Simulation summary

optB88-vdW//rev-vdW-DF2 run on dissociation step *CCCCC → *CCCC + *C on the (100) facet of CoSi terminated by both Co and Si (remark: not checked against measurements; the surface itself rearranges) finished: surface reaction energy ΔE, each adsorbate in its own cell = 0.61 eV
optB88-vdW//rev-vdW-DF2 run on loss of one H atom from adsorbed CH2CCHCCH to the Al/Co-terminated CoAl(110) surface, leaving CHCCHCCH* and H* (remark: the same calculation in rev-vdW-DF2 missed its lab check) finished: energy barrier for the surface reaction from the adsorbed initial state = 0.53 eV, Ea,app (from the gas-phase reactant) = -3.64 eV